Pt (platinum), (110) biaxial strain, ε = +1% by r2SCAN+SOC -> calculated energy gap 0.00 eV; vs observed: unstrained Pt (Fm-3m): band gap 0 eV (a metal, no gap)